compound, system, theory, CBM depth below vacuum [eV]
Si (001) surface, "d_slab = 5.4 Å, hydrogen termination", GGA-PBEsol, 3.5